Computed values

Q: What does r²SCAN+rVV10 give for a substrate-free ZrO2 film with a thickness of 8 cation layers, cut parallel to the (101) plane of the polar Pca21 crystal (polar c axis, 1 NH substituting for O per face in a 37 Å² surface cell) (remark: not checked against measurements; includes the effect of the field from its faces' net charge; it may have no barrier to the lower form; only metastable)?
A: The surface excess energy per unit area, averaged over the top and bottom surfaces and referenced to the crystal and free NH3 and H2O at 0 K is 2.591 J/m², the E_form referenced to monoclinic P21/c bulk and free molecular NH3 and H2O at 0 K is 784.5 meV per cation, the ΔE per O → NH substitution vs. the bare slab (NH3 in, H2O out, negative if favorable) is 1.037 eV and the relative energy (vs. this slab's lowest-energy structure found) is 53 meV per cation.

Q: What does PBEsol on r²SCAN+rVV10 geometries give for a substrate-free Hf0.5Zr0.5O2 film with a thickness of 6 cation layers, cut parallel to the (001) plane of the polar Pca21 crystal (polar axis c, Hf and Zr in alternate planes, with 2 × (O added as a peroxide) on each face per 26 Å² cell, faces named by its polarization as cut) (remark: not checked against measurements; the film left that phase as it relaxed, and what it became depends on the search)?
A: The surface excess energy per unit area relative to the parent crystal and gaseous O2 at 0 K, averaged over both sides is 1.758 J/m², the energy with respect to the bulk monoclinic (P21/c) phase and isolated O2 at 0 K is 539.5 meV per cation and the electron potential energy in vacuum outside the positive polar surface minus that outside the negative one is -1.00 eV.

Task: estimate the r²SCAN+rVV10 result for a free-standing (110) film of 5 cation layers cut from polar orthorhombic (Pmn21) HfO2 (indexed on a 3.4 × 5.1 × 3.8 Å cell, in-plane lattice relaxed, with areas as cut, bare) (remark: not checked against measurements; the film left that phase as it relaxed, and what it became depends on the search).
Answer: slab energy in excess of the bulk crystal divided by the total area of both surfaces 1.381 J/m², energy with respect to the bulk monoclinic (P21/c) phase 512.0 meV per cation and absolute difference in E_vac between the top and bottom surfaces 0.00 eV